First-principles data

[GGA-PBEsol] TiCr3Se6 (R3): formation energy = -0.63 eV per atom